Task: estimate the PBEsol + Boltzmann transport with a constant mean free path result for ordered ZrSb0.5P0.5 in P6_3/mmc, No. 194 (geometry optimized at the r²SCAN level) (remark: the same calculation in r2SCAN missed its lab check).
Answer: ordinary weak-field Hall coefficient at 295 K (negative if electron-like) (field along a) -12.9 ×10⁻¹⁰ m³/C, ordinary weak-field Hall coefficient at 295 K (negative if electron-like) (field along c) -6.01 ×10⁻¹⁰ m³/C and ordinary weak-field Hall coefficient at 295 K (negative if electron-like) (averaged over directions) -10.6 ×10⁻¹⁰ m³/C

Q: What does LAK on r2SCAN geometries give for a Zn atom (bonded to 4 O at 1.94 to 2.02 Å) (the higher in coupling of 2 such) in a-InGaZnO (In:Ga:Zn = 1:1:2) (no defects, quench #1) (remark: such values missed their lab check; a learned potential made the glass)?
A: The quadrupole coupling C_Q of ⁶⁷Zn is 22.6 MHz.

Q: What does ωB97M-V//ωB97X-D3(BJ) give for gas-phase dissociative attachment (e + In(SiH3)2 → SiH3 + In(SiH3)⁻) (remark: not checked against measurements)?
A: The thermochemical threshold energy at 0 K is 0.59 eV.

Task: estimate the DFT (r2SCAN) result for V_O in a-In-Ga-O (In:Ga = 1:1) (180-atom cell, configuration 8) (remark: a learned potential made the glass; not checked against measurements).
Answer: mean energy over all O sites, relative to the most stable form found (charge +2, each only locally relaxed) 1.85 eV and standard deviation of the energy over all O sites (charge +2, each only locally relaxed) 0.78 eV

Q: What does r2SCAN+rVV10 give for the reaction Si-F + H2 → Si-H + HF of one molecule with one Si-F bond in FSG dielectric (SiOF) with [F] = 7 at.% (Si36F8O68) (at one 1.59 Å bond picked for a low transition state, with the attacked Si bonded to F at 1.59, O at 1.61, O at 1.61 and O at 1.61 Å, and the leaving F to 1 Si, at the transition state) (remark: the glass is a bond-switching model)?
A: The Bader charge of the attacked Si is 3.21 e, the Bader charge of the leaving F is -0.78 e, the Bader charge of the molecule's attacking H is -0.47 e and the Bader charge of the transferred H is 0.45 e.

Task: estimate the a mean-field microkinetic model on optB88-vdW//rev-vdW-DF2 (worse than guessing on published processes) result for thermal ALD, film: Mo3Si, starting surface: Mo3Si(110), Si-terminated, pulse sequence: MoF5, Si2H6 (doses: 10 Pa for 2 s then 100 Pa for 10 s, with 5 s purges) (remark: this model missed its lab check; growth from the precursor alone may be false; some by-products' volatility is assumed; saturation is unsure, as dense layers rebuild the surface; self-limited growth, off the film's composition; the amount may depend on the film's assumed reach).
Answer: net Mo growth per cycle (300 °C) 15 atoms/nm², net Si growth per cycle (300 °C) 31 atoms/nm², net Mo growth per cycle (400 °C) 20 atoms/nm² and net Si growth per cycle (400 °C) 40 atoms/nm²

Task: estimate the PBEsol ΔSCF on r2SCAN+rVV10 geometries result for an O atom (bonded to C, and to Ru of the surface; one of 2 alike) of intact adsorbed Co(CO)3(NO) on bare RuAl (110) substrate (areal coverage of 1.00 per square nanometer) (remark: not checked against measurements; at best metastable, as a reacted form is lower).
Answer: core-level O 1s binding-energy shift (relative to O bonded to C in gaseous Co(CO)3(NO), after adding the adsorbate-free surface's work function) -4.25 eV

Task: estimate the RPBE on r2SCAN geometries result for the recoil ejection of Cl from the surface of initially clean TiN(100) surface with Cl added to a coverage of 5.6 × 10¹⁴ cm⁻² (outermost Cl atom with 1 Cl-Ti bond to the surface, recoil along the outward surface normal, 0.71 nm² cell, 0 K) (remark: not checked against measurements).
Answer: frozen-atom removal energy (to take neutral Cl far away with every atom frozen) 3.77 eV